{"formula": "Sc2SbSe", "sg": "#59", "xc": "DFT-r2SCAN", "K0 [GPa]": 75}
{"formula": "LaAgZn11", "sg": "#12", "xc": "DFT-r2SCAN", "K0 [GPa]": 89}
{"formula": "Ca2Co2Rh2IrB4", "sg": "#69", "xc": "DFT-r2SCAN", "K0 [GPa]": 184}
{"formula": "Mg6Ga5Bi", "sg": "#65", "xc": "DFT-r2SCAN", "K0 [GPa]": 51}
{"formula": "Ta2CAs", "sg": "#160", "xc": "DFT-r2SCAN", "K0 [GPa]": 234}
{"formula": "La5Pd2Al", "sg": "#140", "xc": "DFT-r2SCAN", "K0 [GPa]": 47}
{"formula": "NiSn(BO3)2", "sg": "#148", "xc": "r²SCAN+U", "K0 [GPa]": 176}
{"formula": "Hf4NiP", "sg": "#124", "xc": "DFT-r2SCAN", "K0 [GPa]": 147}
{"formula": "Mg4CuAu5", "sg": "#123", "xc": "DFT-r2SCAN", "K0 [GPa]": 101}
{"formula": "Ga2VO4", "sg": "Imma", "xc": "r²SCAN+U", "K0 [GPa]": 200}
{"formula": "CmTaO4", "sg": "#13", "xc": "DFT-r2SCAN", "K0 [GPa]": 157}
{"formula": "Y3Mg3Cu2Ag", "sg": "P-62m", "xc": "DFT-r2SCAN", "K0 [GPa]": 62}